First-principles data

1. β-Ge3N4 (P63/m): r²SCAN calculated band gap 2.67 eV
2. Cs2Cu2TiTe4 (C222, No. 21): HSE06 calculated least direct gap 2.01 eV
3. Rb4GeSi2Te6 (P1, No. 1): r²SCAN calculated least direct gap 2.10 eV
4. LiAg2Sn (P4/mmm, No. 123): r²SCAN net magnetic moment 0.00 μB/atom
5. Cd2SnSe4 (I-4, No. 82): r2SCAN+rVV10 hole mass in the heaviest direction 0.78 mₑ, holes' distance to the next band at their edge 0.00 eV, electrons' least distance to the next band, among the states near their edge 1.70 eV, holes' least distance to the next band, among the states near their edge 0.00 eV, distance from the electrons' edge to the other spin's 0.00 eV, distance from the holes' edge to the other spin's 0.00 eV
6. Ti3In4 (P4/mbm): r²SCAN (remark: the magnetic order is undecided) largest atomic moment 0.95 μB, magnetisation 0.00 T, size of the spin polarisation at Fermi level 0.0 %
7. CaBC5 (Amm2, No. 38): r2SCAN, for the best-conducting or the mean polarisation energy of the lowest plasmon for the best-conducting or the mean polarisation 2.41 eV
8. Ti3TaC4 (Pm-3m, No. 221): r²SCAN net magnetic moment 0.00 μB/atom
9. MgGa2Te4 (I-4, No. 82): rev-vdW-DF2 formation energy -0.46 eV/atom
10. LaGeSi (I41md): r²SCAN volume 23.0 Å³/atom
11. orthorhombic GeSe: optB86b-vdW density 5.42 g/cm³, energy above competing phases 8 meV/atom; vs lab value: density 5.6 g/cm³
12. ThPtP (P-6m2), wavelength: 633, thickness: 10: PBEsol yellowness b* 7, chroma C* 8, share of sunlight that a flat surface absorbs 51 %, transmittance of daylight through a film 10 nm thick 25 %, width of the hyperbolic range of photon energy 0.38 eV, contrast of the reflectance between polarisations at 633 nm 12 points
13. 2H-NaTaS2: r²SCAN static dielectric constant 11.6
14. YSc2Se3Cl3 (Pmmn, No. 59): r2SCAN+rVV10 mean electron effective mass 2.13 m_e
15. KPdH2 (P4/mmm, No. 123): r2SCAN+rVV10 volume 13.8 Å³/atom
16. Cs3BeI4Br (I4/mcm, No. 140): r²SCAN volume 44.8 Å³/atom
17. MgGa2GeN4 (I-42m, No. 121): HSE06 calculated least direct gap 3.45 eV, density 5.27 g/cm³, energy above competing phases 26 meV/atom
18. Mg5Ga3 (Pnma, No. 62): r²SCAN width of the hyperbolic range of photon energy 0.00 eV, chroma C* 0.00, lightness L* 92, redness a* 0.00, yellowness b* 0.00, least plasma energy over polarisations 4.69 eV
19. Ba3Ir4 (R-3m, No. 166): r²SCAN volume 31.9 Å³/atom
20. Cu4SiS4 (Pa-3, No. 205): r²SCAN density 4.41 g/cm³, energy above competing phases 77 meV/atom, cohesive energy 3.96 eV/atom
21. Heusler ScCu2Al: r²SCAN highest vibration at Γ, without the longitudinal shift 292 cm⁻¹, lowest optical vibration 120 cm⁻¹, root-mean-square frequency of the vibrations 196 cm⁻¹
22. ZnHfN2 (P3m1), temperature: 300: Boltzmann equation in PET-MAD, on a structure that the potential relaxed and DFT didn't share of the lattice thermal conductivity that is tunnelling between modes at 300 K by the Boltzmann equation in a learned potential 2 %, share of the heat-carrying phonons' scattering that is by four-phonon collisions at 300 K by the Boltzmann equation in a learned potential 7 %, free path beyond which half of the heat is carried at 300 K by the Boltzmann equation in a learned potential 51.2 nm
23. RbBeB3N4 (Pmm2, No. 25), temperature: 300: Boltzmann equation in r2SCAN mean lattice thermal conductivity at 300 K by the Boltzmann equation in r2SCAN 20.11 W/(m K), lattice thermal conductivity in r2SCAN at 300 K in the worst direction 2.71 W/(m K), ratio of the lattice thermal conductivity in r2SCAN at 300 K in the best direction to that in the worst 10.8, mean width of the phonons, as a share of their frequency, in r2SCAN at 300 K 5.0 %, share of the lattice thermal conductivity that is tunnelling between modes at 300 K by the Boltzmann equation in r2SCAN 1 %
24. CdInCl3 (Pnma, No. 62): r2SCAN+rVV10 with independent particles and HSE06's gap, where absorption reaches 1 per μm (remark: by direct transitions alone, 0.16 eV above the indirect gap) photon energy at which absorption reaches 1 per μm 3.08 eV